Computed values

When monoclinic SrTe2O5 (space group P21/c) is calculated with r2SCAN, the volume is 18.8 Å³/atom.